Simulation summary

Compound	Symmetry	Case	Method	Remark	Number of vacant Si sites left	Number of atoms left out of place (interstitial, shifted or on another element's site)	Number of atoms that took a like atom's site	Final distance of the struck atom from its site [Å]
silicon (Si)	Fd-3m, No. 227	recoil event initiated on the silicon sublattice, PKA coordinated by 4 Si, 144-atom supercell, 0 K, recoil direction [-0.33 -0.95 -1], 49° from the direction to a bonded neighbor, impact parameter 0.9 Å with the Si atom 3.7 Å ahead, single trajectory, PKA energy 11.9 eV	r²SCAN molecular dynamics	from the last frame, without relaxing	1	1	1	4.8